Calculated properties

MgSrSe2 (P4/mmm), (110) surface plane, 8.9 Å thick film
functional: HSE06@PBE
ionization energy: 5.10 eV

alumina, (0001)-oriented film, thickness: approx. 9 Å
functional: PBEsol
ionization energy: 6.68 eV

rutile hafnium oxide, (001) surface plane, 9.6 Å thick film
functional: PBEsol
ionization energy: 6.05 eV

Ga2InSbAs2 (P3m1), (11-20) surface plane, 4.3 Å thick film
functional: PBE
ionization energy: 5.06 eV

PdTe2 (Pa-3), (001) surface, 6.8 Å film
functional: r2SCAN
ionization energy: 5.05 eV

cubic sodium selenoantimonate, (001) surface plane, 11.1 Å thick film
functional: revPBE+D3(BJ)
ionization energy: 5.80 eV

zinc-blende indium antimonide (F-43m), (110) surface plane, 7.0 Å thick film
functional: PBE
ionization energy: 4.60 eV
measured: ionisation energy 4.77 eV (single crystal, (110) face, photoelectric threshold)

InBNP (R3m), (11-20) surface plane, 8.5 Å thick film
functional: HSE06
ionization energy: 5.22 eV

CuPt-ordered In0.5Ga0.5P, (11-20) surface plane, 8.1 Å thick film
functional: PBE
ionization energy: 5.31 eV

BiSb3Te6 (Cm), 2D slab, 1L
functional: r2SCAN+rVV10
ionization energy: 5.19 eV

ordered W0.5Mo0.5O3 (Pm), 2D slab, thickness of 2 layers
functional: HSE06@PBE
remark: doubtful
ionization energy: 9.88 eV

ZnMg5O6 (C2/m), (100) surface plane, 19.0 Å thick film
functional: r2SCAN
ionization energy: 5.16 eV

M'-yttrium tantalate, (010) surface plane, 16.3 Å thick film
functional: HSE06@PBE
ionization energy: 8.84 eV

Zn2SrSb2 (P-3m1), (11-20) surface plane, 4.6 Å thick film
functional: PBEsol
ionization energy: 4.38 eV

CuPt-ordered In0.5Ga0.5As (R3m), (11-20) surface plane, 6.2 Å thick film
functional: PBE+D3(BJ)
ionization energy: 4.97 eV

alpha-germanium telluride, (11-20) surface plane, 12.5 Å thick film
functional: PBEsol
ionization energy: 4.68 eV